Calculated properties

PBE0-D3(BJ)//ωB97X-D3(BJ) gives the gas-phase dissociative electron attachment e⁻ + PH(iPr) → P(iPr) + H⁻ (remark: not checked against measurements) a thermochemical threshold at 0 K of 2.56 eV.
PBE0-D3(BJ)//ωB97X-D3(BJ) gives the gas-phase dissociative electron attachment e⁻ + AlMe(NEtMe) → AlMe + NEtMe⁻ (remark: not checked against measurements) a thermochemical threshold at 0 K of 1.88 eV.
r2SCAN-D4//ωB97X-D3(BJ) gives the gas-phase ion-pair formation e⁻ + HiPr-amd → (CH3)2CHNHC(CH3)NC(CH3)2⁺ + H⁻ + e⁻ (parent molecule: N,N'-diisopropylacetamidine) (remark: not checked against measurements) a thermochemical threshold at 0 K of 7.64 eV.
ωB97M-V//ωB97X-D3(BJ) gives the gas-phase dissociative ionization e⁻ + AlMe2(NMe3) → AlMe(NMe3) + CH3⁺ + 2 e⁻ (remark: not checked against measurements) a thermochemical threshold at 0 K of 11.94 eV.
PBE0-D3(BJ)//ωB97X-D3(BJ) predicts that dissociative attachment (e + Al(SH) → SH⁻ + Al, gas phase) (remark: not checked against measurements) has a thermochemical threshold at 0 K of 1.64 eV.
B2GP-PLYP-D3(BJ)//ωB97X-D3(BJ) gives the gas-phase dissociative electron attachment e⁻ + Mg(NH2)(NEtMe) → Mg(NEtMe) + NH2⁻ (remark: not checked against measurements) a thermochemical threshold at 0 K of 2.91 eV.
B2GP-PLYP-D3(BJ)//ωB97X-D3(BJ) gives the gas-phase dissociative ionization e⁻ + LaMe → La + CH3⁺ + 2 e⁻ (remark: not checked against measurements; spin-contaminated; an atom's spin-orbit lowering may be too small) a thermochemical threshold at 0 K of 12.44 eV.
B2GP-PLYP-D3(BJ)//ωB97X-D3(BJ) gives the reaction B(SiH3)2(g) + e⁻ → B(SiH3)⁻(g) + SiH3(g) (remark: not checked against measurements) a thermochemical threshold at 0 K of 2.45 eV.
ωB97M-V//ωB97X-D3(BJ) predicts that the reaction Co(CO)2(NO)(N2)(g) + e⁻ → Co(CO)(NO)(N2)⁺(g) + CO(g) + 2e⁻ (remark: not checked against measurements; far from the other functionals; spin-contaminated) has a thermochemical threshold at 0 K of 8.19 eV.
CCSD(T)//ωB97X-D3(BJ) gives the gas-phase dissociative electron attachment e⁻ + ZrCl(OMe) → ZrCl + OCH3⁻ (remark: not checked against measurements; a ground state's spin is unsure) a thermochemical threshold at 0 K of 3.91 eV.
B2GP-PLYP-D3(BJ)//ωB97X-D3(BJ) predicts that the gas-phase dissociative electron attachment e⁻ + Si(OH)(OEt) → Si(OEt)⁻ + OH (remark: not checked against measurements) has a thermochemical threshold at 0 K of 4.91 eV.
B2GP-PLYP-D3(BJ)//ωB97X-D3(BJ) gives electron-attachment-induced dissociation of gaseous AsF into As⁻ and a neutral fluorine atom (remark: not checked against measurements) a thermochemical threshold at 0 K of 3.46 eV.